According to LDA+U, Sr2ZrSnO6 [Fm-3m] (remark: doubtful) has a hole effective mass m_h* harmonically averaged over directions of 1.158 mₑ.

At the DFT-LDA level, CsMg3ZnPAs2 [Pmm2] (-1.5% biaxial strain in the (010) plane, other dimensions held) shows a hole effective mass m_h* harmonically averaged over directions of 0.369 mₑ.

At the r2SCAN meta-GGA level, Hg3PI3 [Pm] (on the lattice of Hg3AsI3) shows a hole effective mass m_h* harmonically averaged over directions of 0.500 mₑ, a G_Hill of 6.45 GPa, a polycrystalline Young's modulus (Hill) of 16.84 GPa, a Poisson's ratio (Voigt–Reuss–Hill average) of 0.306 and a polycrystalline longitudinal sound velocity of 1.900 km/s.

According to r2SCAN meta-GGA, NaMgAsO4 [I-4] (remark: doubtful) has a hole effective mass m_h* harmonically averaged over directions of 5.910 mₑ.